Calculated properties

Q: What does HSE give for the (100) SrPdP surface (I41md) (6.3-Å-thick slab)?
A: The electronic DOS in a window of about ±0.2 eV centered on the Fermi energy is 0.588 states/eV per atom.

Q: What does LDA give for the (100) surface of Y5SbBi4 (Immm) (8.8 Å film)?
A: The electron work function is 4.19 eV.

Task: estimate the GGA-PBEsol result for the (11-20) Pd2Ni2AgIn5 surface (P3m1) (8.8-Å-thick slab).
Answer: electronic DOS in a window of about ±0.2 eV centered on the Fermi energy 0.562 states/eV per atom

Task: estimate the HSE06+D3(BJ) result for a freestanding sheet of V2Se (P4/nmm) (3 layers thick).
Answer: electronic DOS in a window of about ±0.2 eV centered on the Fermi energy 0.566 states/eV per atom

Q: What does r²SCAN give for the (0001) Na3ScBr6 surface (P-31c) (6.5-Å-thick slab)?
A: The ionization potential is 6.74 eV.

Q: What does GGA-PBEsol give for the (010) dicalcium manganate surface (Pbam) (13.9-Å-thick slab)?
A: The net magnetic moment μ is 0.43 μB/atom.

Q: What does r²SCAN give for a neutral iodine-site vacancy (next to 1 Ga, 3 In and 2 Na) in NaIn2GaI4 (P2/m) (32-atom supercell)?
A: The calculated widest gap in the density of states around EF is 0.746 eV and the calculated occupied-unoccupied gap is 0.542 eV.

Task: estimate the GGA-PBEsol result for Y3RhPd2Sn3 (P-62m).
Answer: electronic DOS in a window of about ±0.2 eV centered on the Fermi energy 0.443 states/eV per atom

Task: estimate the r²SCAN result for the (101) Ti3Co5Al2 surface (P4/mmm) (11.4-Å-thick slab) (remark: doubtful).
Answer: calculated band-gap energy 0.00 eV

Q: What does r²SCAN give for palladium replacing copper (6-fold site) in SrPtCu4 (P-6m2) (substitution level 1/24)?
A: The substitution energy E_sub is -0.57 eV.

Task: estimate the rev-vdW-DF2 result for a (101) slab of YNi2Cu4 (slab thickness of about 8 Å, indexed in the ordered cell, Cu atoms nearest the surface replaced with Ag).
Answer: electronic DOS in a window of about ±0.2 eV centered on the Fermi energy 0.595 states/eV per atom

Q: What does vdW-DF2 give for neutral antisite indium on the calcium sublattice (14-fold site) in Ca5Cu2In (Fmmm) (32-atom supercell)?
A: The electronic DOS in a window of about ±0.4 eV centered on the Fermi energy is 0.737 states/eV per atom.

Q: What does mBEEF give for the (100) HfGe2BiO8 surface (I-4m2) (6.8-Å-thick slab) (remark: doubtful: it includes the strain energy of another functional's geometry)?
A: The E_surf is 0.68 J/m².

Task: estimate the r²SCAN result for Mg6GaO8 (Fm-3m).
Answer: electronic DOS in a window of about ±0.4 eV centered on the Fermi energy 0.530 states/eV per atom

Task: estimate the HSE result for a (100) film of Ta4WC5 (about 14 Å thick ({211} on the underlying cubic axes), with V for the outermost Ta).
Answer: net magnetic moment μ 0.10 μB/atom

Q: What does GGA-PBEsol give for the (10-11) La2PtAl6Si4 surface (R-3m) (7.2-Å-thick slab)?
A: The calculated band-gap energy is 0.00 eV.